* TiVC2 in R-3m: PBE unit-cell edge length a 3.000 Å, unit cell dimension c 14.74 Å, ρ_calc 5.325 g/cc, average nearest-neighbour interatomic distance 2.112 Å
* Mo4CoPtNi2 in P4/mmm: PBEsol calculated bandgap 0.00 eV
* Zr2LaCsO6 in Amm2, No. 38: PBEsol calculated bandgap 2.97 eV
* ordered AlP0.5As0.5 in P-4m2, No. 115, shear strain of +1.5% between the [100] and [001] directions: GFN1-xTB (tight binding) energy difference ΔE with respect to the unstrained lattice 0.656 meV/atom, tangential stress 0.649 GPa
* Ni2RuGe in Fm-3m, No. 225: vdW-DF enthalpy of formation 0.18 eV atom⁻¹
* Mg2AsCl in R3m, No. 160, ε_biax = +3% in the (0001) plane: LDA cell volume per atom 24.8 Å³/atom
* Na2TaNbO6 in R-3: SevenNet-l3i5 (machine-learned potential) (remark: without LO-TO splitting) ω_max(Γ) 888 1/cm
* Li2AsPS6 in Cm, No. 8, ε_biax = +1% in the (100) plane: PBE+SOC average electron effective mass 2.40 m0
* AuPt in R-3m, No. 166: PBEsol unit-cell edge length a 2.811 Å, unit cell dimension c 14.05 Å, ρ_calc 20.31 g/cc, average nearest-neighbour interatomic distance 2.811 Å
* ordered Ge0.625Si0.375 in P3m1, No. 156, ε_[1-100] = +2.4%, uniaxial: Tersoff (force field) frequency of the lowest Γ-point optical mode (negative values denote imaginary frequencies) 71.86 1/cm
* TiCo in Pm-3m, No. 221: WC (remark: doubtful) total magnetic moment per atom 0.33 μ_B/atom
* SnPbO3 in P4mm, No. 99, pressurized to 4 GPa: PBEsol enthalpy difference with respect to the Pm-3m structure -15.41 meV/atom